the reaction AlH(CH3)2* → Al(CH3)2* + H* on Al-terminated γ-TiAl(110) precovered with 3.7 CH3CH(CH3)O per nm² (1.37 nm² cell) was studied in harmonic transition-state theory on r²SCAN+rVV10//rev-vdW-DF2 (remark: the same calculation in rev-vdW-DF2 missed its lab check on clean surfaces' barriers; the layer rearranges into a higher form than its reference, and a lower one may exist; the search may have missed a lower arrangement of the layer; the barrier may be far too high, as the top wasn't joined to the reactant; no saddle, as the path falls straight to the products; the slab's lower magnetic state isn't used; further bonds break past the saddle), where its lg(k_rev/s⁻¹) at 300 °C, site-normalised, unit coverages equals -0.3.

Ge on La's site next to N on O's site in hexagonal La2O3 in P-3m1 (charge +1, spin 1/2, on the O site with 4 La at a mean 2.39 Å, about C1 symmetry, nucleus: La with 6 O at 2.36 to 2.69 Å and 1 N at 2.73 Å, 2.73 Å from the atom with the most spin) was studied in HSE (remark: this charge is never the stable one), where its net unpaired spin inside the atomic Voronoi polyhedron equals 0.015 electrons, its net s-electron spin within the atom's projector augmented-wave sphere equals 0.001 electrons, its local p-channel spin population (PAW-sphere projection) equals 0.006 electrons, its d contribution to the site's PAW-sphere spin magnetisation equals 0.003 electrons and its atomic f spin population ρ_f (PAW sphere) equals 0.002 electrons.